Computed values

Sc₄CoCu₃ (space group P4/mmm), (110) surface, 11.2 Å film by HSE06 hybrid DFT (remark: doubtful: it includes the strain energy of another functional's geometry) => surface energy γ 1.5 J/m2
MgCdZnSe₃ (space group P3m1), (11-20) surface, 4.2 Å film by DFT-LDA (remark: doubtful: it includes the strain energy of another functional's geometry) => surface energy γ 0.4 J/m2
SrInAlTe₄ (space group P4/nbm), (100) surface, 12.4 Å film by HSE06 hybrid DFT => surface energy γ 0.2 J/m2
BaIrAs₂ (space group Cmcm), (001) surface, 9.0 Å film by DFT (PBEsol) => surface energy γ 0.8 J/m2
KNaGe₂As₂ (space group P3m1), (11-20) surface, 7.6 Å film by PET-OMAD-S (machine-learned potential) => surface energy γ 0.5 J/m2
CsMnBiCl₆ (space group P312), (11-20) surface, 10.2 Å film by MACE-MPA-0 (machine-learned potential) => surface energy γ 0.2 J/m2
Zr6In2N (space group Fm-3m), (111) surface, 20.6 Å film by r²SCAN+SOC (remark: doubtful: it includes the strain energy of another functional's geometry) => surface energy γ 1.7 J/m2
Mg₃PdIn (space group C2/m), (001) surface, 8.7 Å film by DFT-LDA (remark: doubtful: it includes the strain energy of another functional's geometry) => surface energy γ 0.9 J/m2
Mg₂Zn₃Se₅ (space group I-4m2), (100) surface, 6.1 Å film by r²SCAN+D3(BJ)-ATM (remark: doubtful: it includes the strain energy of another functional's geometry) => surface energy γ 0.6 J/m2
MgY3Pd2CuAl2 (space group Amm2), (010) surface, 12.3 Å film by PET-MAD-S 1.6 (machine-learned potential) => surface energy γ 1.5 J/m2
AcOH (space group R-3m), (10-10) surface, 7.2 Å film by HISS (remark: doubtful: it includes the strain energy of another functional's geometry) => surface energy γ 1.1 J/m2
BaIrGe (space group P4/nmm), (100) surface, 10.5 Å film by DFT (PBEsol) => surface energy γ 0.8 J/m2
TiMnSb (space group Pnma), (010) surface, 5.7 Å film by DFT-LDA (remark: doubtful: it includes the strain energy of another functional's geometry) => surface energy γ 1.7 J/m2
Mo₂GaC MAX phase (space group P6₃/mmc), (10-10) surface, 10.5 Å film by PET-MAD-S 1.6 (machine-learned potential) => surface energy γ 2.6 J/m2
TlCl (space group Fm-3m), (001) surface, 15.8 Å film by r2SCAN meta-GGA => surface energy γ 0.1 J/m2
Ti₂Sn (space group I4/mmm), (001) surface, 9.0 Å film by r2SCAN meta-GGA => surface energy γ 2.8 J/m2
Cu8Ge (space group I4/mmm), (100) surface, 15.3 Å film by HSE06 hybrid DFT (remark: doubtful: it includes the strain energy of another functional's geometry) => surface energy γ 1.4 J/m2
CaYPd₄Al₂ (space group P-6m2), (11-20) surface, 6.5 Å film by r²SCAN+D3(BJ) => surface energy γ 1.6 J/m2
InAl5As6 (space group C2), (100) surface, 6.1 Å film by r2SCAN meta-GGA => surface energy γ 0.9 J/m2
Cd₂Zn₃S₂Se₃ (space group Imm2), (100) surface, 4.0 Å film by DFT-LDA (remark: doubtful: it includes the strain energy of another functional's geometry) => surface energy γ 0.4 J/m2
Cd4ZnS5 (space group R3m), (11-20) surface, 4.0 Å film by PET-OMat-S+D3(BJ) (machine-learned potential) => surface energy γ 0.5 J/m2
Ti4AlSnC2 (space group P-6m2), (11-20) surface, 4.6 Å film by HSE06 hybrid DFT (remark: doubtful: it includes the strain energy of another functional's geometry) => surface energy γ 2.4 J/m2
In2AlSb3 (space group Cmc21), (100) surface, 8.9 Å film by r2SCAN meta-GGA (remark: doubtful: it includes the strain energy of another functional's geometry) => surface energy γ 0.4 J/m2
BaMg₂Si₂ (space group I4/mmm), (100) surface, 6.9 Å film by HSEsol (remark: doubtful: it includes the strain energy of another functional's geometry) => surface energy γ 1.1 J/m2